According to r2SCAN, tetragonal GaZr4Si in I422, no. 97 has an electronic density of states near the Fermi level (within about 0.2 eV) of 0.703 states/eV per atom.

At the r2SCAN+D3(BJ)-ATM level, orthorhombic Ge2Sn4SiC in Amm2, no. 38 (-0.8% uniaxial strain along [100]) shows a calculated bandgap of 0.00 eV.

According to MACE-MPA-0 (machine-learned potential), rhombohedral TaSc2LiO6 in R3, no. 146 (+1.5% biaxial strain in the (0001) plane) has a strain energy of 4.654 meV/atom and a mean in-plane stress σ∥ (positive = tensile) of 4.108 GPa.

According to r2SCAN, Mg2Cd3HgS6 in P3m1 (remark: doubtful) has a lattice contribution to the thermal conductivity normal to the c axis at 300 K of 5.451 W/m-K.